First-principles data

crystal  symmetry  system  lab value  method  remark  result
(001)-oriented ScZnSn surface  Pnma  12.3 Å film  -  r2SCAN  -  work function 4.37 eV
(001)-oriented Ni<sub>4</sub>Al surface  I4/m  5.3 Å film  -  r²SCAN+rVV10  -  density of states within about 0.2 eV of the Fermi level 1.485 states/eV per atom
HfZr2S2Te3Se  Cm  -  -  r²SCAN+D3(BJ)  -  mean distance from Se to its 3 nearest neighbours 2.687 Å; mean distance from Te to its 3 nearest neighbours 2.895 Å
(11-20)-oriented Ba<sub>3</sub>Ca surface  P-6m2  8.4 Å film  -  WC  doubtful: a label or description may not fit the structure that was computed  work function 2.34 eV
HMnOCl  Cmc2<sub>1</sub>  -  -  r2SCAN  -  lattice constant a 3.491 Å; lattice constant b 6.033 Å; lattice constant c 10.29 Å
Co<sub>5</sub>Pd<sub>3</sub>  P3m1  -  -  HISS  doubtful: the run may have ended in a false, metastable or unconverged electronic or spin state  magnetic moment 1.29 μB/atom
V<sub>6</sub>WMo  Amm2  neutral vanadium monovacancy (v<sub>V</sub>) (site 2 of 4), 32-atom cell  -  r2SCAN  -  density of states within about 0.4 eV of the Fermi level 1.247 states/eV per atom
layered perovskite SRO214  I4/mmm  substitutional P impurity at the Ru site (P<sub>Ru</sub>), 1 in 5  -  PBEsol  doubtful: the average over energy may be far from the value at the Fermi level itself, and can even change the other way  density of states within about 0.4 eV of the Fermi level 0.378 states/eV per atom
Nb<sub>4</sub>InGaB<sub>2</sub>  P-6m2  substitutional Pb impurity at the In site (Pb<sub>In</sub>), 1 in 4  -  r2SCAN  -  lattice constant a 3.225 Å; lattice constant c 14.10 Å; mean distance from the doped site to its 12 nearest neighbours 3.139 Å; change in volume per atom 0.221 %
bridgmanite (magnesium metasilicate)  -  -  MgSiO3 (enstatite, Pbca): band gap = 8.8 eV (300 K, normal-incidence specular reflectance)  HISS  -  theoretical widest gap near the Fermi level 9.450 eV; theoretical gap between filled and empty levels 9.450 eV
(010)-oriented ScZr<sub>4</sub>In surface  Cmmm  14.1 Å film  -  r2SCAN  -  work function 3.91 eV
AgCu<sub>2</sub>  Fd-3m  substitutional Au impurity at the Ag site (Au<sub>Ag</sub>), 1 in 8  -  HSE06  doubtful: it includes the strain energy of another functional's geometry  substitution energy -0.21 eV
PtCo<sub>2</sub>Ru<sub>2</sub>Al<sub>5</sub>  C2/m  -  -  PBEsol  -  density of states within about 0.4 eV of the Fermi level 0.892 states/eV per atom
Ni<sub>3</sub>Au<sub>2</sub>CuSn<sub>2</sub>  Pm  neutral Au monovacancy (V<sub>Au</sub>) (next to 2 Au, 6 Ni and 4 Sn), 32-atom cell, from the pure elements  -  optB88-vdW  doubtful: it includes the strain energy of another functional's geometry  formation energy -0.45 eV
TaNbC2  P-3m1  Cl substituting for C (next to 4 Nb and 1 Ta), 1 in 16  -  optB88-vdW  doubtful: it includes the strain energy of another functional's geometry  substitution energy 2.46 eV
(110)-oriented VSnS<sub>4</sub> surface  Imma  9.8 Å film  -  HSEsol  doubtful: it includes the strain energy of another functional's geometry  surface energy 0.29 J/m2
(110)-oriented WIr<sub>2</sub>In surface  P4/mmm  8.1 Å film  -  LDA  -  work function 4.64 eV
Sc<sub>4</sub>Pt<sub>2</sub>PdCu  R-3m  substitutional Ag impurity at the Pt site (Ag<sub>Pt</sub>), 1 in 8  -  mBEEF  -  density of states within about 0.4 eV of the Fermi level 0.591 states/eV per atom
RhPt5Pd4  P4/mmm  -  -  PET-MAD-S 1.6 (machine-learned potential)  -  formation energy -0.05 eV/atom
Pd<sub>2</sub>Cu<sub>7</sub>Al<sub>2</sub>Sn  Imm2  -  -  r2SCAN  doubtful: it includes the strain energy of another functional's geometry  energy of mixing from Pd2Cu7Sn3 and Pd2Cu7Al3 in the Imm2 structure 7.334 meV/atom
Ag2CuAsO4  P1  -  -  r²SCAN+D4  -  formation energy -0.79 eV/atom
TaAgS<sub>2</sub>  P6<sub>3</sub>/mmc  -  -  r2SCAN  -  volume 18.9 Å³/atom
AgTlO<sub>2</sub>  R-3m  substitutional Au impurity at the Ag site (Au<sub>Ag</sub>), 25% Au  -  r2SCAN  -  lattice constant a 3.432 Å; lattice constant c 19.14 Å; mean distance from the doped site to its 2 nearest neighbours 2.008 Å; change in volume per atom -0.009 %
(11-20)-oriented PbAl<sub>2</sub>ZrO<sub>6</sub> surface  P-3m1  5.2 Å film  -  HISS+SOC  -  electron affinity 2.19 eV